Computed values

Formula  System  Functional  Remark  O K-edge onset energy (σ = 0.25 Mb) [eV]  Centre of gravity of the oxygen K-edge X-ray absorption spectrum over 528–548 eV [eV]  O K-edge NEXAFS peak position (1st of 5) [eV]  O K-edge XAS peak position (peak 2 of 5) [eV]  Photon energy at the 3rd of 5 O K-edge absorption maxima [eV]  E_peak (O K-edge XAS, peak 4 of 5) [eV]
a-InGaZnO₄ (low density, 4.75 g/cc)  O atom (neighbours Zn at 1.82 Å (which has 3 O), In at 2.10 Å (5 O), In at 2.23 Å (5 O); 3.91 Å from the defect) at an O vacancy (charge 0; the missing O was bonded to 3 In and 1 Ga; nearest metals In at 2.0 Å, Ga at 2.0 Å, In at 2.2 Å, In at 2.5 Å and Zn at 3.5 Å), broadened by 1 eV, energy scale aligned to the experimental peak of ZnO  r2SCAN with a full core hole  such values missed their lab check; a learned potential made the glass  530.65  538.54  533.1  536.4  538.5  542.9